First-principles data

We ran RPBE ΔSCF on r2SCAN+rVV10 geometries on a C atom (in CH3O3S; bonded to 3 H and S) of reacted MeSO3H (split into CH3O3S (on Ru) and H (on O)) on Ru(0001) with a quarter monolayer of atomic oxygen adsorbed at hcp hollows in a (2×2) arrangement (coverage 0.99 per nm²) (remark: its lab check passed, but had no case like this; other products may be lower; the hole is probably overscreened in this small cell) and found that its EB(C 1s) (EF = 0, calibrated to one experimental line) is 286.41 eV.
We ran PBEsol ΔSCF on r2SCAN+rVV10 geometries on a C atom (in C4H12NSi; bonded to 3 H and Si; C-Si 1.86 Å) of the adsorbed product of the step SiMe2(NMe2)2 → SiMe2(NMe2)* + NMe2* on clean α-Al2O3(0001) surface (coverage 0.73 per nm²) (remark: its lab check passed, but had no case like this; the product may have lower forms) and found that its C 1s BE (vs. E_vac of the adsorbate-free surface, one-point calibration to experiment) is 289.12 eV.
We ran HSE06 ΔSCF on r2SCAN+rVV10 geometries on a C atom (in C12H31N4W; bonded to 3 H and N; C-N 1.45 Å; one of 2 alike) of reacted W(NtBu)2(NMe2)2 (turned into C12H31N4W (with H from the slab, on O)) on α-quartz SiO2(0001) surface at a geminal hydroxyl coverage of 9.7 nm⁻² (coverage 0.70 per nm²) (remark: its lab check passed, but had no case like this; other products may be lower) and found that its C 1s BE (vs. E_vac of the adsorbate-free surface, one-point calibration to experiment) is 290.59 eV.
We ran RPBE ΔSCF on r2SCAN+rVV10 geometries on a C atom (bonded to 3 H and C; 2.4 Å above the adsorbate-free surface's top heavy atom) of intact adsorbed C2H6 on Ir(111) slab with a p(2×2) array of O adatoms in threefold fcc positions (¼ monolayer) (coverage 0.98 per nm²) and found that its EB(C 1s) (EF = 0, calibrated to one experimental line) is 283.99 eV.
We ran PBEsol ΔSCF on r2SCAN+rVV10 geometries on a C atom (in C8H25HfN4; bonded to 3 H and N; C-N 1.45 Å; one of 6 alike) of reacted Hf(NMe2)4 (turned into C8H25HfN4 (with H from the slab, on Hf and O)) on monoclinic HfO2(001) hydroxylated to 7.6 bridged OH groups/nm² (coverage 0.95 per nm²) (remark: its lab check passed, but had no case like this; other products may be lower) and found that its C 1s BE (vs. E_vac of the adsorbate-free surface, one-point calibration to experiment) is 290.97 eV.
When a C atom (bonded to 2 Ru and 2 Al of the surface) of reacted CF (split into C (on Al and Ru) and F (on Al and Ru)) on bare (110) face of RuAl (coverage 1.00 per nm²) is calculated with r2SCAN ΔSCF on r2SCAN+rVV10 geometries (remark: its lab check passed, but had no case like this; other products may be lower), the EB(C 1s) (EF = 0, calibrated to one experimental line) is 283.26 eV.
We ran PBEsol ΔSCF on r2SCAN+rVV10 geometries on a C atom (bonded to H, 2 C and La; C-C 1.41 Å, C-La 2.85 Å; one of 6 alike) of gaseous tris(isopropylcyclopentadienyl)lanthanum (La(iPrCp)3) (isolated molecule) (remark: its lab check passed, but lacked some of these elements) and found that its C 1s BE (vs. E_vac, one-point calibration to experiment) is 289.29 eV and its C 1s BE shift from C with 4 bonded H neighbors in CH4 vapor is -1.55 eV.
When a C atom (in C4H12NSi; bonded to 3 H and N; one of 2 alike) of the adsorbed product of the step SiMe2(NMe2)2 → SiMe2(NMe2)* + NMe2* on bare (100) face of TiN (coverage 0.86 per nm²) is calculated with r2SCAN ΔSCF on r2SCAN+rVV10 geometries (remark: its lab check passed, but had no case like this; the product may have lower forms; the hole is probably overscreened in this small cell), the EB(C 1s) (EF = 0, calibrated to one experimental line) is 286.49 eV.
We ran r2SCAN ΔSCF on r2SCAN+rVV10 geometries on a C atom (in C2H6ClSi; bonded to 3 H and Si; one of 2 alike) of reacted SiMe2Cl2 (split into C2H6ClSi (on Si) and Cl (on Si)) on pristine p(2×2)-reconstructed Si(100) with buckled dimers (coverage 0.85 per nm²) (remark: its lab check passed, but had no case like this; other products may be lower) and found that its C 1s BE (vs. E_vac of the adsorbate-free surface, one-point calibration to experiment) is 289.27 eV.
We ran HSE06 ΔSCF on r2SCAN+rVV10 geometries on a C atom (in CH3; bonded to 3 H, and to Ga of the surface) of reacted SiMe3Cl (split into C2H6ClSi (on Ga and N) and CH3 (on Ga)) on bare (10-10) face of GaN (coverage 1.01 per nm²) (remark: its lab check passed, but had no case like this; other products may be lower) and found that its C 1s BE (vs. E_vac of the adsorbate-free surface, one-point calibration to experiment) is 288.43 eV.
We ran PBEsol ΔSCF on r2SCAN+rVV10 geometries on a C atom (bonded to 3 H and S) of intact adsorbed MeSO3H on (110) surface of molybdenum with a 2×1 superstructure of oxygen in threefold hollows at half-monolayer coverage (coverage 0.89 per nm²) (remark: its lab check passed, but had no case like this; at best metastable, as a reacted form is lower) and found that its EB(C 1s) (EF = 0, calibrated to one experimental line) is 285.70 eV.
When a C atom (in C4H13NSi2; bonded to 3 H and Si; one of 4 alike) of reacted SiMe3(NHSiMe3) (split into C4H13NSi2 (on Rh) and 2 × CH3 (on Rh)) on bare Rh(111) (coverage 1.01 per nm²) is calculated with RPBE ΔSCF on r2SCAN+rVV10 geometries (remark: its lab check passed, but had no case like this; other products may be lower; the hole is probably overscreened in this small cell), the EB(C 1s) (EF = 0, calibrated to one experimental line) is 284.29 eV.
When a C atom (in C5H5Mg; bonded to H, 2 C and Mg; one of 5 alike) of reacted MgCp2 (split into C5H5Mg (on Cu) and C5H5 (on Cu)) on bare Cu(111) slab (coverage 1.14 per nm²) is calculated with r2SCAN ΔSCF on r2SCAN+rVV10 geometries (remark: its lab check passed, but had no case like this; other products may be lower; a charge-transfer final state, so the main line may lie higher), the EB(C 1s) (EF = 0, calibrated to one experimental line) is 284.55 eV.
When a C atom (bonded to 2 H and 2 C; C-C 1.52 Å) of gaseous butylamine (BuNH2) (isolated molecule) is calculated with r2SCAN ΔSCF on r2SCAN+rVV10 geometries, the C 1s BE (vs. E_vac, one-point calibration to experiment) is 290.58 eV, the C 1s BE shift from C with 4 bonded H neighbors in CH4 vapor is -0.26 eV, the initial-state part of BE(C 1s) − BE(1s of C bonded to 4 H in CH4 gas) is 0.50 eV and the C 1s BE shift due to final-state effects, referenced to C with 4 bonded H neighbors in CH4 vapor is -0.76 eV.
When a C atom (in C3H9Si; bonded to 3 H and Si; one of 3 alike) of the adsorbed product of the step O-H* + SiMe3(NMe2) → O-SiMe3* + HNMe2 on β-Si3N4(0001) with 6.0 OH and 6.0 NH per nm² (coverage 0.67 per nm²) is calculated with HSE06 ΔSCF on r2SCAN+rVV10 geometries (remark: its lab check passed, but had no case like this; the surface is metastable, as it has a lower form; the product may have lower forms), the C 1s BE (vs. E_vac of the adsorbate-free surface, one-point calibration to experiment) is 289.68 eV.
We ran RPBE ΔSCF on r2SCAN+rVV10 geometries on a C atom (bonded to O and 2 C, and to W of the surface; one of 2 alike) of intact adsorbed hexafluoroacetylacetone (enol) on bare W(110) slab (coverage 0.88 per nm²) (remark: its lab check passed, but had no case like this) and found that its EB(C 1s) (EF = 0, calibrated to one experimental line) is 285.57 eV.
We ran r2SCAN ΔSCF on r2SCAN+rVV10 geometries on a C atom (in C2H5S; bonded to 3 H and C) of reacted EtSH (split into C2H5S (on Al) and H (on N)) on bare (10-10) face of AlN (coverage 1.08 per nm²) (remark: its lab check passed, but had no case like this; other products may be lower) and found that its C 1s BE (vs. E_vac of the adsorbate-free surface, one-point calibration to experiment) is 289.61 eV.
When a C atom (bonded to 3 H and Si; one of 3 alike) of intact adsorbed SiMe3(NMe2) on clean CoSi2(111) with the surface stacking sequence Si/Co/Si (coverage 0.91 per nm²) is calculated with RPBE ΔSCF on r2SCAN+rVV10 geometries (remark: its lab check passed, but had no case like this; the hole is probably overscreened in this small cell), the EB(C 1s) (EF = 0, calibrated to one experimental line) is 284.43 eV.